Calculated properties

Q: What does r2SCAN give for trigonal Sn2Zn19PbS19 (P3m1)?
A: The D_calc is 4.54 g/cm³, the E_hull (compound itself excluded from the hull) is 39 meV/atom, the E_coh is 3.15 eV/atom and the Fermi-level density of states is 0.05 per eV per atom.

Task: estimate the Boltzmann equation in PET-MAD, on a structure that the potential relaxed and DFT didn't result for orthorhombic LaCN2F (Cmcm) (temperature: 300).
Answer: average lattice thermal conductivity at 300 K from the Boltzmann transport equation with a machine-learned potential 2.61 W m⁻¹ K⁻¹, MLIP-BTE lattice thermal conductivity κL in the best-conducting direction at 300 K 2.89 W m⁻¹ K⁻¹, κL along the lowest-κ direction at 300 K (MLIP, BTE) 2.07 W m⁻¹ K⁻¹, lattice thermal conductivity anisotropy ratio κ_max/κ_min at 300 K (BTE, machine-learned potential) 1.40, orientation-averaged phonon thermal conductivity at 300 K excluding phonon-isotope scattering (BTE with MLIP force constants) 2.61 W m⁻¹ K⁻¹ and MLIP-BTE average phonon linewidth normalized by frequency at 300 K 3.9 %

Q: What does r2SCAN give for tetragonal Pd6SbTe2 (I4mm)?
A: The enthalpy of formation is -0.37 eV/atom.

Q: What does r2SCAN+rVV10 give for BaTh2P3 (P-3m1)?
A: The second-largest principal plasma energy ħω_p as a fraction of the largest is 1.

Task: estimate the r2SCAN result for orthorhombic Ti3CaBa2O9 (Cmm2).
Answer: atomic volume 12.6 A^3/atom

Q: What does r2SCAN, of the electrons alone, at long wavelengths give for LiSCN (C2/m)?
A: The optical anisotropy Δn is 0.440 and the n is 1.702.

Q: What does r2SCAN+rVV10 give for trigonal Li2ZrCl6 (lithium zirconium chloride) (P-31m)?
A: The total (electronic + ionic) dielectric constant is 12.6.

Q: What does r2SCAN give for ZnCN2 (P42/mmc)?
A: The enthalpy of formation is -0.10 eV/atom.

Task: estimate the r2SCAN, of the electrons alone, at long wavelengths result for trigonal TlSbO3 (P-31c).
Answer: n 1.992 and optical anisotropy Δn 0.038

Q: What does r2SCAN, averaged at 300 K give for Si2ON2 (Cmc21)?
A: The direction-averaged hole mass is 2.93 m_0.

Task: estimate the r2SCAN result for tetragonal TaZr3CN3 (P4/mmm).
Answer: D_calc 8.91 g/cm³, E_coh 7.41 eV/atom and Fermi-level density of states 0.32 per eV per atom

Task: estimate the r2SCAN result for hexagonal SnRh (P6/mmm).
Answer: D_calc 9.48 g/cm³, E_hull (compound itself excluded from the hull) 18 meV/atom, E_coh 4.82 eV/atom and Fermi-level density of states 0.27 per eV per atom

Q: What does HSE06 give for orthorhombic RbSb3O4Cl2 (Amm2)?
A: The computed E_gap is 3.01 eV.

Task: estimate the r2SCAN+rVV10 result for monoclinic PbTlTe2Cl2 (P21/m).
Answer: atomic volume 29.7 A^3/atom

Task: estimate the r2SCAN result for cubic GaAuLi (F-43m).
Answer: net magnetic moment μ 0.00 μ_B/atom

Q: What does r2SCAN, on the structure from HSE06, of the electrons alone, at long wavelengths give for CaThSbAs (R3m)?
A: The index of refraction computed with r²SCAN is 3.677 and the Δn (r2SCAN) is 0.424.